(0001) surface of β-Si3N4 bearing 6.0 chlorine atoms and 6.0 NH groups per square nanometer, butanethiol adsorbed, 1.50 nm² supercell, gas pressure 10 Pa by transition-state theory on r²SCAN+rVV10 (remark: not checked against measurements) -> log10 of the equilibrium fractional coverage by the intact molecule at 250 °C, ignoring reactions -9.6
molecular N2 at an interstitial site in a-In-Zn-O (In:Zn atomic ratio 1:2), E_F = E_CBM, with respect to N2(g) by r2SCAN meta-GGA (remark: a learned potential made the glass; not checked against measurements; without dispersion) -> standard deviation σ of ΔE_f(q = 0) over sites adjoining voids 0.46 eV
h-BN-like bulk Al0.75Sc0.25N (layers kept flat) with 4.17% cation-site Mg and 4.17% anion-site O substitution, fully relaxed, single Al34Sc12Mg2N46O2 SQS by r²SCAN+rVV10 (remark: not checked against measurements) -> cell length a 3.398 Å, unit-cell edge c 4.267 Å
interstitial O atom in the vicinity of the a-HfO2/a-SiO2 interface, amorphous HfO2 layer, 0.3 Å away from interface 2, bonded to 2 oxygen when the charge is +2, and to 1 hafnium and 1 silicon when it is -2 by HSE06 hybrid DFT (remark: one site in one model) -> total spin magnetic moment (q = +1) 1 μ_B, d_min of the O atom (bond to O, q = +1) 1.324 Å, IAO-based partial atomic charge on O at total charge +1 -0.11 e, Hirshfeld spin on the main spin-bearing atom, O, q = +1 0.64 μ_B
the reaction SiBr3* → SiBr2* + Br* on Si/Ti-terminated C54-TiSi2(131) (axes a < b < c) by harmonic transition-state theory on r²SCAN+rVV10//rev-vdW-DF2 (remark: the same calculation in rev-vdW-DF2 missed its lab check on barriers; a reactant or product has no intact minimum; further bonds break past the saddle) -> log₁₀ of the forward rate constant k_f (s⁻¹) at 200 °C 11.5, log₁₀ of the forward rate constant k_f (s⁻¹) at 300 °C 11.8, log₁₀ of the forward rate constant k_f (s⁻¹) at 400 °C 11.9
SiO2(101) (α-cristobalite, 4.9 single silanols/nm²), band of the Hf-O stretch of OH bonded to Hf (one mode per cell) at the reacting site after the step O-HfCl3* + H2O → O-HfCl2(OH)* + HCl (earlier: HfCl4 binds at O-H and loses Cl as HCl), 1.6 nm² supercell by DFT (PBEsol) (remark: not checked against measurements; the product may have lower forms; less sure, as it couples to atoms that were held; rough, from few k-points) -> infrared band strength per cell, summed over the two in-plane axes 210 km/mol
WOF3 (P2_12_12_1) by rev-vdW-DF2 (remark: open d shells are described poorly without a U) -> maximum phonon frequency without non-analytical term correction (NAC) 771 1/cm, ZPE 0.059 eV/atom, S_vib at 298 K per mole of formula units 114.5 J/(mol K)
the aqueous oxidation of the Si-Si bond of SiH2(OH)-SiH2CH3 (a cluster model of carbon-doped silicon) by H2O2, 3 further explicit waters, etchant at 1 mol/L, multistep oxidation by PBE0-D3(BJ)/SMD//B3LYP-D4 (remark: this method missed its lab check) -> free energy of the pre-reaction complex with respect to the isolated reactants at 25 °C 21.0 kJ/mol, ΔG‡(TS1) relative to separated reactants (Si–O formation + 2 H transfers, 25 °C) 79.1 kJ/mol, Gibbs free energy of the intermediate (adduct) relative to the separated reactants at 25 °C 80.4 kJ/mol, Gibbs free energy of TS2 (Si–O formation, Si–Si and O–O cleavage, H transfer) relative to the separated reactants at 25 °C 97.8 kJ/mol, Gibbs free energy of the product complex relative to the separated reactants at 25 °C -507.3 kJ/mol